DFT results

Task: estimate the HSE06 result for a Si vacancy near the interface of nitrided SiO2 on Si0.75Ge0.25(110) strained to Si (2.7 Å into Si₀.₇₅Ge₀.₂₅ from interface no. 1, site having 2 Ge and 2 Si atoms as bonding partners) (remark: one site in one model; one charge is only metastable; a nearby site is lower; a lower state of another sort isn't counted; includes a wider rearrangement of the stack; its rebonding leaves an atom further out short of a bond; not converged with the cell's size; this method missed its lab check).
Answer: (+2/+1) charge transition level above the VBM of Si₀.₇₅Ge₀.₂₅ -0.28 eV, energy from the +2/+1 defect transition level up to the Si₀.₇₅Ge₀.₂₅ CBM 1.17 eV, +2/+1 trap level above the valence band edge of amorphous SiO₂ 3.49 eV and CTL (+2/+1) depth below the a-SiO₂ CBM 3.98 eV